First-principles data

DFT (PBEsol) predicts that tungsten solute at the Σ11[1-10](332) symmetrical tilt grain boundary in face-centered cubic copper (one solute per 1.20 nm² of boundary area) (remark: the same calculation in r2SCAN missed its lab check) has an E_seg at the most favorable segregation site, relative to a substitutional site in bulk Cu (negative if bound) of -0.24 eV.